Simulation summary

At the DFT (r2SCAN) level, CaLuS2 in P63/mmc shows a DOS near EF (about ±0.2 eV) of 0.331 states/eV per atom.
According to PET-OMat-S (machine-learned potential), W2RuNi in Pmm2 (+2% axial strain in the [001] direction) (remark: without LO-TO splitting) has a maximum zone-center phonon frequency (no LO-TO splitting) of 228 cm^-1.
According to DFT (PBEsol), GaAlNAs in P-4m2 has a DOS near EF (about ±0.2 eV) of 0.161 states/eV per atom, an arithmetic mean of the Voigt and Reuss shear moduli of 50.14 GPa, an E_VRH of 130.5 GPa, a single-crystal elastic constant C11 of 165.6 GPa, a single-crystal elastic constant C12 of 79.51 GPa and a single-crystal elastic constant C13 of 86.57 GPa.
At the HSE06+BSE level, Li2TeO3 in P321 shows an exciton binding energy (lowest direct state) of 1.132 eV, a first bright exciton energy EX of 3.289 eV and a n(589 nm) with excitonic effects of 2.084.
According to hybrid DFT (HSE06), Sr2Au in Pnnm (under biaxial strain of +2.4% in the (010) plane, other dimensions fixed) has a calculated E_gap of 0.00 eV.
At the vdW-DF-cx level, Ca2PdNiZn in Imm2 (at 5 GPa) shows an average volume per atom of 18.4 Å^3/atom.
According to DFT (PBEsol), CoPdNi4 in Cmmm (+2.25% biaxial strain in the (001) plane, other dimensions held) (remark: without LO-TO splitting) has a maximum zone-center phonon frequency (no LO-TO splitting) of 252 cm^-1.
According to DFT (r2SCAN), In5GaAs3PSb2 in P1 has an average volume per atom of 29.0 Å^3/atom.
At the optPBE-vdW level, GaAl2B2N5 in Imm2 shows a CBM effective mass of 0.44 m0.
According to DFT (r2SCAN), zinc-blende BP in F-43m (-2.4% uniaxial strain along [001], other dimensions held) has a frequency of the lowest Γ-point optical mode (negative values denote imaginary frequencies) of 837.2 cm^-1.
At the DFT (PBEsol) level, Cu3WAs2 in P-4m2 shows a bulk elastic modulus of 149 GPa.
According to optPBE-vdW, CrMn2Ni in Fm-3m (under biaxial strain of +3.6% in the (001) plane, other dimensions fixed) (remark: doubtful) has a DOS near EF (about ±0.2 eV) of 1.230 states/eV per atom, an average band velocity magnitude at EF of 2.221 10⁵ m/s, a spin polarization near EF of -26.16 %, a largest single-site spin moment (m_max) of 2.973 Bohr magnetons, a total energy per atom referenced to zero strain of 22.11 meV per atom and an average of the two in-plane principal stresses (tension taken as positive) of 7.024 GPa.
At the DFT (PBEsol) level, TaPtCoAl in P4mm shows an average volume per atom of 13.7 Å^3/atom.
At the PET-OMat-S (machine-learned potential) level, Cd7S4Te3 in R3m (remark: without LO-TO splitting) shows a maximum zone-center phonon frequency (no LO-TO splitting) of 273 cm^-1.
According to rVV10, SnBr2I2 in C2/c (at 1.5 GPa) has a frequency of the lowest Γ-point optical mode (negative values denote imaginary frequencies) of 25.81 cm^-1.
According to rVV10, TiAsPS6 in R3 has a CBM effective mass of 1.91 m0.